{"formula": "PbTiO3 (lead titanium oxide)", "sg": "I4/mcm, tetragonal", "case": "at 8 GPa", "xc": "GLLB-SC", "computed band gap [eV]": 2.91}
{"formula": "Co7 Ni1", "sg": "Pmm2, orthorhombic", "case": "+0.75% biaxial strain in the (001) plane", "xc": "DFT-PBEsol", "computed band gap [eV]": 0.00}